First-principles data

A sheet of Hf3S4Se2 was studied in PBEsol, where its ionization potential (IP) equals 5.87 eV.